DFT (r2SCAN) predicts that N substituting for Si at an a-type threading edge dislocation (TED) in carborundum (SiC) in P6_3mc (4H polytype, Burgers vector 1/3⟨11-20⟩, line along [0001], glide plane (1-100), lowest core structure found, one defect per 10.1 Å of line) (remark: this method missed its lab check in Si; may not be converged with the cell's size; a better reconstructed core would probably bind less) has a defect–dislocation binding energy for q = +1, positive for attraction of 5.59 eV. dielectric-dependent r2SCAN hybrid on r2SCAN geometries gives Al on Ga's site at the Ga core of the 30° Shockley partial in GaAs in F-43m (Burgers vector 1/6⟨112⟩, line along ⟨110⟩, glide plane (111), core structure: glide set, with its core atoms paired along the line, one defect per 16.0 Å of line) (remark: the same calculation in r2SCAN missed its lab check in Si) a defect–dislocation binding energy for q = 0, positive for attraction of 0.04 eV. HSE06 on r2SCAN geometries gives substitutional Au on the Si site at the 90° Shockley partial dislocation in elemental silicon (Si) in Fd-3m (Burgers vector 1/6⟨112⟩, line along ⟨110⟩, glide plane (111), core structure: glide set, with the single-period reconstruction, one defect per 15.4 Å of line) (remark: the same calculation in r2SCAN missed its lab check) a defect–dislocation binding energy for q = +1, positive for attraction of 1.62 eV and a defect–dislocation binding energy for q = -1, positive for attraction of 1.68 eV. HSE06 on r2SCAN geometries predicts that Co_Ga at a c-type screw threading dislocation in gallium mononitride (GaN) in P6_3mc (Burgers vector [0001], line along [0001], lowest core structure found, one defect per 10.4 Å of line) (remark: the same calculation in r2SCAN missed its lab check in Si) has a binding energy to the dislocation (positive = attractive) at a Fermi level 1.36 eV above the VBM of 2.11 eV and a binding energy to the dislocation (positive = attractive) at a Fermi level 3.07 eV above the VBM of 0.96 eV. r2SCAN on PBEsol geometries predicts that W_i at the ⟨100⟩ edge dislocation in wolfram (W) in Im-3m (Burgers vector ⟨100⟩, line along ⟨011⟩, glide plane (011), one defect per 8.9 Å of line) (remark: this method missed its lab check; may not be converged with the cell's size) has a defect–dislocation interaction energy, with attraction counted as positive of 11.52 eV. r2SCAN on PBEsol geometries predicts that interstitial O at the 1/2⟨111⟩ edge dislocation in Nb in Im-3m (Burgers vector 1/2⟨111⟩, line along ⟨112⟩, glide plane (110), one defect per 8.0 Å of line) (remark: this method missed its lab check in other metals) has a defect–dislocation interaction energy, with attraction counted as positive of 0.16 eV. HSE06 on r2SCAN geometries predicts that F_i at the 90° P-core Shockley partial in indium monophosphide (InP) in F-43m (Burgers vector 1/6⟨112⟩, line along ⟨110⟩, glide plane (111), core structure: glide set, with the double-period reconstruction, one defect per 16.7 Å of line) (remark: the same calculation in r2SCAN missed its lab check in Si; includes the potential of a charged line, which depends on the cell) has a defect–dislocation binding energy for q = -1, positive for attraction of 0.85 eV. HSE06 on r2SCAN geometries gives interstitial C at the threading edge (a-type) dislocation in AlN in P63mc (Burgers vector 1/3⟨11-20⟩, line along [0001], glide plane (1-100), core structure: 4 ring, one defect per 10.0 Å of line) (remark: the same calculation in r2SCAN missed its lab check in Si; the clean core has a lower form, which was corrected for; the core shifts or is rebuilt, so it depends on the defects' spacing) a defect–dislocation binding energy for q = 0, positive for attraction of 4.95 eV, a defect–dislocation binding energy for q = +2, positive for attraction of 5.35 eV, a defect–dislocation binding energy for q = +1, positive for attraction of 4.82 eV, a defect–dislocation binding energy for q = -1, positive for attraction of 5.73 eV and a defect–dislocation binding energy for q = -2, positive for attraction of 6.37 eV. DFT (r2SCAN) predicts that Zn-site Hg at a full basal ⟨a⟩ screw dislocation in zinc monoxide (ZnO) in P6_3mc (Burgers vector 1/3⟨11-20⟩, line along ⟨11-20⟩, core structure: shuffle set, in the middle of a six-membered ring, one defect per 12.9 Å of line) (remark: this method missed its lab check in Si) has a defect–dislocation binding energy for q = 0, positive for attraction of 0.67 eV. DFT (r2SCAN) predicts that S dopant at an Ge lattice site, 1/2⟨110⟩{001} Lomer edge dislocation, in germanium (Ge) in Fd-3m (Burgers vector 1/2⟨110⟩, line along ⟨110⟩, glide plane (001), core structure: 5/7 ring, one defect per 16.1 Å of line) (remark: this method missed its lab check in Si; may be much too strong, as the cell's other dislocations add to the shear; the crystal between the cell's cores is strongly sheared) has a defect–dislocation binding energy for q = 0, positive for attraction of 1.39 eV. DFT (r2SCAN) predicts that Al on Cd's site at the Cd core of the Frank partial of interstitial type in CdTe in F-43m (Burgers vector 1/3⟨111⟩, line along ⟨110⟩, fault plane (111), lowest core structure found, one defect per 18.5 Å of line) (remark: this method missed its lab check in Si; includes the potential of a charged line, which depends on the cell) has a defect–dislocation binding energy for q = +1, positive for attraction of 0.54 eV.